Compound	Case	Functional	Remark	Site-projected s spin magnetisation (PAW sphere) [electrons]	on-site p spin magnetisation within the PAW radius [electrons]	d spin density integrated over the atom's PAW sphere [electrons]
amorphous InGaZnO4	In atom (neighbours O at 2.10, 2.13, 2.17, 2.20 and 2.28 Å; nearest metal Zn at 3.08 Å; 5.01 Å from the defect) at an O vacancy (charge +1; the missing O was bonded to 2 In and 1 Ga; nearest metals In at 1.7 Å, Ga at 1.9 Å, In at 2.3 Å, Ga at 3.7 Å and Ga at 3.7 Å)	LAK on r2SCAN geometries	a learned potential made the glass; this form is never the stable one in HSE06	0.002	0.001	0.001